{"formula": "Ti8PbO9", "sg": "R3m", "case": "close pair", "xc": "HISS", "remark": "doubtful: it includes the strain energy of another functional's geometry", "pair interaction energy (negative = attractive) [eV]": -0.043}
{"formula": "Cs7KCd4Pb4", "sg": "Cm", "case": "intermediate pair", "xc": "r2SCAN+rVV10", "pair interaction energy (negative = attractive) [eV]": -0.007}
{"formula": "Ca5H5BrCl9", "sg": "P1", "case": "dopants close together", "xc": "HSE06", "remark": "doubtful: it includes the strain energy of another functional's geometry", "pair interaction energy (negative = attractive) [eV]": -0.002}
{"formula": "GaAl3B4CN7", "sg": "P1", "case": "middle pair", "xc": "PBEsol", "remark": "doubtful: the cells may differ in a second way, such as a distortion that only some of them made, so their differences needn't come from the stated change", "pair interaction energy (negative = attractive) [eV]": -3.655}
{"formula": "Na9Li6Mg", "sg": "R3m", "case": "dopants close together", "xc": "r2SCAN", "remark": "doubtful: it includes the strain energy of another functional's geometry", "pair interaction energy (negative = attractive) [eV]": -0.367}
{"formula": "Ba6Cu3Al2Ga19", "sg": "P2", "case": "dopants far apart", "xc": "PBEsol", "pair interaction energy (negative = attractive) [eV]": 0.114}
{"formula": "Ga7NiSb8", "sg": "P-4m2", "case": "dopants far apart", "xc": "r2SCAN", "remark": "doubtful", "pair interaction energy (negative = attractive) [eV]": 0.145}
{"formula": "Hg2B23P10As10Sb5", "sg": "P1", "case": "dopants close together", "xc": "CHGNet 0.3.0 (machine-learned potential)", "pair interaction energy (negative = attractive) [eV]": -0.461}